- (1 0 0) FeB-type ZrSi surface, d_slab = 3.5 Å: PBEsol DOS within ~0.2 eV of E_F 0.917 states/eV per atom